Computed values

crystal  space group  method  result  experiment
Bi2SiO5  Pnma  hybrid DFT (HSE06)  theoretical E_g^dir 4.31 eV; theoretical fundamental gap including spin–orbit effects 3.41 eV; theoretical lowest direct energy gap with spin–orbit effects 3.98 eV  -
RhAsS  Pca2_1  hybrid DFT (HSE06)  theoretical E_g^dir 2.31 eV; theoretical fundamental gap including spin–orbit effects 1.84 eV  RhAsS (phase not stated): band gap = 1.2 eV